[r2SCAN meta-GGA] hexagonal MoC (P-6m2), Bi_Mo defect: Bi Bader charge = 1.06 e, magnetic moment on the Bi atom = 0 μB, relaxation volume ΔV_rel = 9.3 Å³, shortest bismuth-carbon distance = 2.39 Å, shortest bismuth-molybdenum distance = 2.85 Å
[r2SCAN meta-GGA] tetragonal Mo2N (I41/amd), Bi_Mo defect: Bi Bader charge = 0.44 e, magnetic moment on the Bi atom = 0 μB, relaxation volume ΔV_rel = 10.4 Å³, shortest bismuth-nitrogen distance = 2.36 Å, shortest bismuth-molybdenum distance = 2.84 Å